Nb2Mn3Al in P63/mmc was studied in r2SCAN meta-GGA, where its elastic shear modulus equals 104 GPa and its elastic modulus (E) equals 239 GPa.
Within r2SCAN meta-GGA, MoRu40Si39 in I4/m is found to have a volume per atom of 12.4 Å3/atom.